DFT results

2H-molybdenum diselenide in P6_3/mmc, Ba-for-Mo substitution, with the pure elements as reservoirs by rev-vdW-DF2 with HSE06 band edges (remark: not checked against measurements) -> defect formation energy E^f for a mid-gap Fermi level 4.45 eV, favoured charge state with the Fermi energy at the middle of the band gap -1 e
Al2 As1 Sb1 in P-4m2, Br-for-Sb substitution, an ordered alloy, with the pure elements as reservoirs by r2SCAN+rVV10 with HSE06 band edges (remark: not checked against measurements) -> defect formation energy E^f for a mid-gap Fermi level 0.57 eV, favoured charge state with the Fermi energy at the middle of the band gap 2 e
Al1 As4 In3 in P-43m, Li-for-Al substitution, an ordered alloy, with the pure elements as reservoirs by hybrid DFT (HSE06) (remark: not checked against measurements) -> defect formation energy E^f for a mid-gap Fermi level 1.66 eV, favoured charge state with the Fermi energy at the middle of the band gap -2 e, charge-state -2 formation energy (EF at the VB maximum) 2.70 eV
Al4 As1 Sb3 in P-43m, Cl-for-Sb substitution, an ordered alloy, with the pure elements as reservoirs by r2SCAN+rVV10 with HSE06 band edges (remark: not checked against measurements) -> defect formation energy E^f for a mid-gap Fermi level 0.41 eV, favoured charge state with the Fermi energy at the middle of the band gap 0.00 e
MgAl2O4 spinel in Fd-3m, Pb on Al's site, with the pure elements as reservoirs by rev-vdW-DF2 with HSE06 band edges (remark: not checked against measurements) -> defect formation energy E^f for a mid-gap Fermi level 8.30 eV, favoured charge state with the Fermi energy at the middle of the band gap 1 e
HfZrO4 in P-1, Sc on Hf's site, an ordered alloy, with the pure elements as reservoirs by r2SCAN with HSE06 band edges (remark: not checked against measurements) -> defect formation energy E^f for a mid-gap Fermi level 1.01 eV, favoured charge state with the Fermi energy at the middle of the band gap -1 e
alpha-antimony telluride, Rh-for-Sb substitution, with the pure elements as reservoirs by hybrid DFT (HSE06) (remark: an unsure finite-size correction; a hybrid suits this metal reservoir poorly; not checked against measurements) -> defect formation energy E^f for a mid-gap Fermi level -0.81 eV, favoured charge state with the Fermi energy at the middle of the band gap 0.00 e, charge-state 0 formation energy (EF at the VB maximum) -0.81 eV
Cd1 Mg3 Te4 in P-43m, interstitial Zn, an ordered alloy, with the pure elements as reservoirs by rev-vdW-DF2 with HSE06 band edges (remark: a lower state may be missing; not checked against measurements) -> defect formation energy E^f for a mid-gap Fermi level 1.31 eV, favoured charge state with the Fermi energy at the middle of the band gap 2 e
cubic calcium fluoride, interstitial Ar, with the pure elements as reservoirs by hybrid DFT (HSE06) (remark: a lower state may be missing; not checked against measurements) -> defect formation energy E^f for a mid-gap Fermi level 3.74 eV, favoured charge state with the Fermi energy at the middle of the band gap 0.00 e, charge-state 0 formation energy (EF at the VB maximum) 3.74 eV
cubic BAs in F-43m, interstitial Pd, with the pure elements as reservoirs by rev-vdW-DF2 with HSE06 band edges (remark: a lower state may be missing; not checked against measurements) -> defect formation energy E^f for a mid-gap Fermi level 4.41 eV, favoured charge state with the Fermi energy at the middle of the band gap 0.00 e
MgZnO2 in Pmc21, K on Mg's site, an ordered alloy, with the pure elements as reservoirs by r2SCAN with HSE06 band edges (remark: not converged with the cell's size; not checked against measurements) -> defect formation energy E^f for a mid-gap Fermi level 5.00 eV, favoured charge state with the Fermi energy at the middle of the band gap -1 e
orthorhombic strontium bismuth tantalate in Cmc2_1, Ca-for-Bi substitution, with the pure elements as reservoirs by hybrid DFT (HSE06) (remark: not checked against measurements) -> defect formation energy E^f for a mid-gap Fermi level -3.53 eV, favoured charge state with the Fermi energy at the middle of the band gap -1 e, charge-state +1 formation energy (EF at the VB maximum) -3.56 eV, charge-state -1 formation energy (EF at the VB maximum) -1.65 eV